First-principles data

compound; symmetry; case; theory; remark; result
NbMo11Al4; I-42m; neutral molybdenum vacancy (site 3 of 3), 32-atom cell, from the pure elements; hybrid DFT (HSE06); doubtful: it includes the strain energy of another functional's geometry; energy of formation 4.2 eV
Sc2TiRu3Si3; Amm2; (010) surface, 17.4 Å film; hybrid DFT (HSE06); doubtful: it includes the strain energy of another functional's geometry; γ_surf 2.4 J/m²
MgHgZnCdS4; Cm; -; MS-B86bl; -; volume 24 Å^3/atom
YSc2AlC; P4/mmm; neutral aluminum interstitial, 30-atom cell; hybrid DFT (HSE06); -; N(E) within ~0.4 eV of E_F 0.246 states/eV per atom
ordered HfPtS1.5Se2.5; -; neutral selenium vacancy (site 3 of 3) in a sheet, 36-atom cell; DFT (r2SCAN); -; "calculated maximum gap around the Fermi energy 0.606 eV; calculated energy of the lowest unoccupied state relative to the highest occupied state 0.318 eV"
ScNbO4(1 1 0) surface; C2/m; 11.1 Å film; HISS+SOC; -; electron affinity 2.8 eV
Ru2Rh; P-3m1; (0001) surface, 12.8 Å film; DFT (r2SCAN); -; E_vac − E_F 5.0 eV
ordered Hf0.8Zr0.2S2; P-3m1; vanadium-on-hafnium substitution (site 1 of 2), 1 in 12; vdW-DF-C09; -; "net spin magnetization integrated over the cell 1 μ_B; largest single-site spin moment (m_max) 1.097 μ_B"
Mn2Fe(1 1 0) surface; C2/m; 11.7 Å film; SOGGA; doubtful: it includes the strain energy of another functional's geometry; γ_surf 3.6 J/m²
Ba3Pd4Zn4; I-43m; -; MACE-MPA-0 (machine-learned potential); -; enthalpy of formation -0.5 eV per atom
Zr2Ti3Ge4(0 1 0) surface; P21/c; 13.8 Å film; DFT (PBEsol); -; E_vac − E_F 3.4 eV
Hg2Zn5Se2Te5; P1; neutral selenium vacancy (next to 1 Hg and 3 Zn), 28-atom cell, from the pure elements; hybrid DFT (HSE06); doubtful: it includes the strain energy of another functional's geometry; energy of formation 2.2 eV
Sr3AlO; Pm-3m; N substituting for O, 1 in 8; DFT (r2SCAN); -; energy of substitution 4.2 eV
Sr6N2OF3; C2/m; neutral copper interstitial defect, 36-atom cell; DFT (PBEsol); -; N(E) within ~0.4 eV of E_F 0.146 states/eV per atom
AgZn2; P63/mmc; -; PET-OMat-S (machine-learned potential); -; volume 16 Å^3/atom
monoclinic Sr2SiO4; -; beryllium-on-silicon substitution, 1 in 4; DFT (PBEsol); -; "calculated maximum gap around the Fermi energy 3.913 eV; calculated energy of the lowest unoccupied state relative to the highest occupied state 0.592 eV"
Cd3Y3PtCu2; P-62m; -; rSCAN; doubtful: it includes the strain energy of another functional's geometry; enthalpy of formation -0.5 eV per atom
ordered Ta0.25Nb0.75Ni4Al; P-43m; -; r2SCAN+rVV10; -; volume 12 Å^3/atom
SrO2; Immm; (100) surface, 18.9 Å film; DFT (PBEsol); -; electron affinity 1.6 eV
Mg5HgO6; C2/m; -; DFT-LDA; doubtful: it includes the strain energy of another functional's geometry; enthalpy of formation -2.6 eV per atom
CrTe2I; C2/m; two-dimensional crystal, 1 layer; HISS; -; calculated energy gap 1.6 eV
La8As3PS4; R-3m; neutral hydrogen interstitial defect, 32-atom cell, from the pure elements; vdW-DF3-opt2; doubtful: it includes the strain energy of another functional's geometry; energy of formation 0.1 eV
In5GaSb6; P2; neutral indium vacancy (site 3 of 3), 24-atom cell, from the pure elements; DFT (PBEsol); -; energy of formation 2.3 eV
Zr5Fe4Co; P4/mmm; -; DFT (PBEsol); -; lowest q = 0 optical phonon frequency ν_opt (minus sign if imaginary) 49.66 cm-1
SrLaSi4(1 0 0) surface; I-4m2; 4.4 Å film; MS-PBEl; -; N(E) within ~0.2 eV of E_F 0.594 states/eV per atom
Fr2PdBr6; Fm-3m; -; PET-MAD-S 1.6+D3(BJ) (machine-learned potential); -; enthalpy of formation -1.4 eV per atom
ordered Sc0.6Ga0.2Al0.2N(0 1 0) surface; Imm2; 8.8 Å film; hybrid DFT (HSE06); -; "average nearest-neighbor distance 2.114 Å; slab thickness between the outermost nuclei 6.691 Å; shortest interatomic distance 2.059 Å"
Pd15CuIn4; P4/mmm; neutral nitrogen interstitial defect, 40-atom cell, from the pure elements; PET-OMat-S (machine-learned potential); -; energy of formation 1.4 eV
PdAu4Ag4; I4/mmm; -; hybrid DFT (HSE06); doubtful: it includes the strain energy of another functional's geometry; enthalpy of formation -0.1 eV per atom
MgAu5Al2; Cmmm; -; optPBE-vdW; doubtful: the cell and its end members may not have kept one structure; mixing energy relative to Mg3Al and Au3Al in the I4/mmm structure -172.8 meV per atom
BiTlF6; R-3; antimony-on-bismuth substitution, 1 in 4; vdW-DF3-opt2; -; energy of substitution 0.6 eV
Sr2MnReSi2; P-4m2; -; DFT (PBEsol); -; volume 23 Å^3/atom